Calculated properties

ZrNiSb [Pnma]
functional: DFT (r2SCAN)
ρλ figure of merit along the worst transport axis: 30.4 ×10⁻¹⁶ Ω m²

Ca2MnPt4Ge3 [P-4m2]
functional: DFT (r2SCAN)
ρλ figure of merit along the worst transport axis: 41.1 ×10⁻¹⁶ Ω m²